initially bare W(110), then modified (added O: 3.5 per nm²), recoil ejection of O from the surface, kick along the outward normal to the O atom, which has 3 O-W bonds to the surface and is outermost, 0.85 nm² cell at 0 K by r²SCAN => mean length of its O-W bonds to the surface (before the kick) 2.07 Å, pre-kick Bader charge of the kicked O -1.08 e, avg. Bader charge (bonded W neighbors, pre-kick) 0.27 e